Simulation summary

- ZrTiSn2S8 [P2/m]: mBEEF (remark: doubtful: the average over energy may be far from the value at the Fermi level itself, and can even change the other way) density of states within about 0.4 eV of the Fermi level 0.089 states/eV per atom
- Cd2ZnSeTe2 [I-4m2, no. 119], (100) face, 11.0 Å slab: HSEsol computed smallest direct gap 1.965 eV
- KTlTe2 [I4/mcm, no. 140], As_Te defect, 1/16 substitution: PBEsol+SOC (remark: doubtful: the moment doesn't fit the electron count, so bands are partly filled on this k-mesh) net spin moment of the cell 0.697 μB, largest spin moment on one atom 0.216 μB, largest orbital moment on one atom, in size 0.014 μB
- CsScCdBr6 [P312, no. 149]: DFT-PBEsol shear modulus (Hill average) 4.91 GPa, Young's modulus (Hill average) 13.15 GPa, elastic constant C11 25.37 GPa, elastic constant C12 12.46 GPa, elastic constant C13 10.12 GPa
- Y2Co3Ge [R-3m, no. 166], Zr_Y defect, 1/8 substitution: r2SCAN+SOC density of states within about 0.4 eV of the Fermi level 1.000 states/eV per atom
- Sn3Ge5 [P-4m2, no. 115], Vac_Ge^{0} defect (next to 4 Sn), supercell size: 32 atoms, chemical potential limit: Sn-rich: SevenNet-l3i5 (machine-learned potential) formation energy 0.9 eV
- Ga6Al2P5Sb3 [R3m, no. 160], P_Al^{0} defect (site 2 of 2), 48-site supercell: DFT-r2SCAN mean outward shift of the defect site's first shell of neighbours 0.065 Å, largest shift of a host atom 0.274 Å
- CaTi2O4 [Cmcm, no. 63], Fe_Ca defect, 1/6 substitution: DFT-r2SCAN spin polarisation near the Fermi level -10.55 %, net spin moment of the cell 3.931 μB, largest spin moment on one atom 3.265 μB
- Y2IrRh3Ge4 [C222, no. 21]: HSE12s density of states within about 0.4 eV of the Fermi level 0.311 states/eV per atom
- GaAl4N5 [I-4, no. 82], (100) face, 10.4 Å slab: DFT-PBEsol electron affinity 5.1 eV
- Ba2Au4In3Sb [P-4m2, no. 115]: vdW-DF-cx density of states within about 0.4 eV of the Fermi level 0.512 states/eV per atom
- Cu2HfS3 [C2/m, no. 12], (110) face, 10.8 Å slab: PET-MAD-S 1.6+D3(BJ) (machine-learned potential) surface energy 0.9 J/m²
- PbBrI [Pnma], (001) surface, 10.6 Å film: GW (G0W0 from r2SCAN) computed smallest direct gap 3.824 eV
- CeTeCl [P4/nmm, no. 129]: OFR2 density of states within about 0.2 eV of the Fermi level 1.771 states/eV per atom, spin polarisation near the Fermi level 99.80 %, largest spin moment on one atom 0.938 μB
- Hf5MoFe4 [P4/mmm, no. 123], (110) face, 4.4 Å slab: DFT-HSE06 computed band gap 0.0 eV
- Sb2STe2, sheet: rSCAN (remark: doubtful) electron affinity 4.6 eV
- Zr3ZnN [Cmcm], neutral Zr vacancy (15-fold site), 30-atom cell: BEEF-vdW density of states within about 0.4 eV of the Fermi level 0.688 states/eV per atom
- Zr4RhGe [I422, no. 97], Y_Zr defect, 1/16 substitution: HSEsol density of states within about 0.4 eV of the Fermi level 0.737 states/eV per atom
- CuHgSI [Pna2_1, no. 33], (010) face, 12.5 Å slab: DFT-HSE06 computed band gap 2.0 eV
- Sr2CaMg3 [P4/mmm, no. 123], (110) face, 11.5 Å slab: r2SCAN+rVV10 density of states within about 0.2 eV of the Fermi level 0.915 states/eV per atom
- BaAg2Ge2 [I4/mmm, no. 139], (100) face, 9.1 Å slab: DFT-HSE06 computed band gap 0.0 eV
- VGe [P213], (001) surface, 9.6 Å film: rMS-RPBEl (remark: doubtful: it includes the strain energy of another functional's geometry) surface energy 1.7 J/m²
- Ti4CrC2N3 [R3m, no. 160], F_N defect (site 1 of 3), 1/12 substitution: PBEsol+DMFT largest lasting moment of a d shell in the paramagnet 2.481 μB, largest instantaneous moment of a d shell 2.808 μB
- VNi2Ru2Si3 [P-4m2, no. 115]: PET-OMat-S (machine-learned potential) volume 12 Å³ per atom